DFT results

Task: estimate the r²SCAN result for Mg_Ga in rhombohedral IGZO in R3m, no. 160.
Answer: nearest-neighbor Mg-O distance (charge state 0) 1.96 Å, off-centre displacement of the Mg atom at charge 0 0.03 Å, nearest-neighbor Mg-O distance (charge state -1) 1.97 Å and off-centre displacement of the Mg atom at charge -1 0.01 Å

Task: estimate the ωB97M-V//ωB97X-D3(BJ) result for the gas-phase dissociation AsH2Et → AsH2 + C2H5 (remark: not checked against measurements).
Answer: BDE at 0 K 2.55 eV